formula, symmetry, functional, remark, result
tetragonal InMoOF2, "P4/mmm, no. 123", SevenNet-l3i5 (machine-learned potential), -, elastic stiffness constant C44 21.10 GPa; ν_VRH 0.412; isotropic aggregate V_P 5.160 km/s; polycrystalline transverse sound velocity 1.999 km/s; Θ_D (elastic) 265.9 K
trigonal Cu2Fe3, "P-3m1, no. 164", MACE-MPA-0 (machine-learned potential), -, elastic stiffness constant C44 31.28 GPa; ν_VRH 0.389; isotropic aggregate V_P 4.819 km/s; polycrystalline transverse sound velocity 2.057 km/s; Θ_D (elastic) 290.8 K
rhombohedral Ga2In2PSb3, "R3m, no. 160", PET-OMAD-S (machine-learned potential), -, elastic stiffness constant C44 19.09 GPa; ν_VRH 0.304; empirical Vickers hardness estimate 3.252 GPa; isotropic aggregate V_P 3.754 km/s; polycrystalline transverse sound velocity 1.990 km/s; Θ_D (elastic) 215.0 K
hexagonal Pd2Ni7, "P-62m, no. 189", EAM (force field), -, elastic stiffness constant C44 8.91 GPa; ν_VRH 0.410; isotropic aggregate V_P 4.273 km/s; polycrystalline transverse sound velocity 1.671 km/s; Θ_D (elastic) 244.9 K
trigonal VTiZrN3, "P3m1, no. 156", PET-OMat-S (machine-learned potential), -, elastic stiffness constant C44 164.9 GPa; ν_VRH 0.279; isotropic aggregate V_P 8.112 km/s; polycrystalline transverse sound velocity 4.494 km/s; Θ_D (elastic) 687.5 K
trigonal Hf9Mg2CaO3, "P-3m1, no. 164", MACE-MPA-0 (machine-learned potential), -, elastic stiffness constant C44 54.49 GPa; ν_VRH 0.280; isotropic aggregate V_P 4.269 km/s; polycrystalline transverse sound velocity 2.359 km/s; Θ_D (elastic) 297.3 K
trigonal Pd2Co5Pt3, "P3m1, no. 156", EAM (force field), -, elastic stiffness constant C44 55.03 GPa; ν_VRH 0.374; isotropic aggregate V_P 4.652 km/s; polycrystalline transverse sound velocity 2.089 km/s; Θ_D (elastic) 298.4 K
tetragonal Ru5Mo2W3, "P4/mmm, no. 123", MACE-MPA-0 (machine-learned potential), -, elastic stiffness constant C44 102.7 GPa; ν_VRH 0.324; isotropic aggregate V_P 5.540 km/s; polycrystalline transverse sound velocity 2.828 km/s; Θ_D (elastic) 382.4 K
trigonal Si3GeSn2, "P3m1, no. 156", MACE-MPA-0 (machine-learned potential), -, elastic stiffness constant C44 25.23 GPa; ν_VRH 0.317; empirical Vickers hardness estimate 3.910 GPa; isotropic aggregate V_P 4.755 km/s; polycrystalline transverse sound velocity 2.462 km/s; Θ_D (elastic) 278.6 K
tetragonal GaAu3Sr, "P4/nmm, no. 129", SevenNet-0 (machine-learned potential), -, elastic stiffness constant C44 18.13 GPa; ν_VRH 0.404; isotropic aggregate V_P 2.587 km/s; polycrystalline transverse sound velocity 1.037 km/s; Θ_D (elastic) 122.9 K
rhombohedral Al2Cu2Ca2Ba, "R-3m, no. 166", MACE-MPA-0 (machine-learned potential), doubtful: it relaxed to a cell whose proportions differ from the given one's by over 8%, elastic stiffness constant C44 22.57 GPa; ν_VRH 0.300; isotropic aggregate V_P 3.601 km/s; polycrystalline transverse sound velocity 1.925 km/s; Θ_D (elastic) 214.0 K
tetragonal Ga2IrHf5, "I4/mmm, no. 139", MACE-MPA-0 (machine-learned potential), -, elastic stiffness constant C44 47.71 GPa; ν_VRH 0.386; isotropic aggregate V_P 3.652 km/s; polycrystalline transverse sound velocity 1.576 km/s; Θ_D (elastic) 198.3 K